Computed values

Si$_2$Ge$_5$C (space group P-42m, tetragonal) was studied in DFT (r2SCAN), where its mean density of states in a window of roughly ±0.4 eV centred on E$_F$ equals 0.068 states/eV per atom, its G$_{VRH}$ equals 66.70 GPa, its VRH-averaged elastic modulus E equals 161.7 GPa, its enthalpy of mixing ΔH$_{mix}$ from the P-43m end members Si$_3$Ge$_5$ and Ge$_5$C$_3$ equals 103.1 meV/atom, its VRH Poisson's ratio equals 0.212 and its hardness (Vickers, empirical estimate) equals 10.07 GPa.

hexagonal close-packed Ir(10-10) (film 11.8 angstroms in thickness) was studied in DFT-PBEsol, where its E$_{vac}$ − E$_F$ equals 5.60 eV. In the lab, Ir (Fm-3m) shows a work function of 5.67 eV (one particular crystal face).

Within DFT-PBE, a neutral As antisite on the In site ($\mathrm{As_{In}}$) (site 1 of 6) in In$_6$PAs$_3$Sb$_2$ (space group P3m1, trigonal) (36 atoms/cell) is found to have an average nearest-neighbor outward relaxation at the defect site of -0.080 Å and a maximum host-atom displacement Δr$_{max}$ of 0.161 Å.

IrNiSi$_2$ (space group Pmc2$_1$, orthorhombic) was studied in MACE-MPA-0 (machine-learned potential), where its ΔH$_f$ equals -0.59 eV atom⁻¹.

A 2D sheet of TiBr$_3$ (space group R-3, rhombohedral) (1-layer) was studied in DFT (LDA), where its net magnetic moment μ equals 0.25 μB/atom.

Within DFT-PBEsol, γ-TiAl(101) (space group P4/mmm, tetragonal) (film 9.2 angstroms in thickness) is found to have a mean density of states in a window of roughly ±0.2 eV centred on E$_F$ of 1.256 states/eV per atom.

TiNbGe$_4$(110) (space group F222, orthorhombic) (film 6.5 angstroms in thickness) was studied in DFT (r2SCAN) (remark: doubtful: it includes the strain energy of another functional's geometry), where its surface formation energy equals 1.39 J/m^2.

TiN (space group P6$_3$/mmc, hexagonal) was studied in DFT-PBEsol, where its lattice constant a equals 2.911 Å and its c-axis lattice parameter equals 5.068 Å.